formula & symmetry & method & electron effective mass [electron masses] \\
\hline
ScFr3F6 & I4/m, no. 87 & BEEF-vdW & 0.43 \\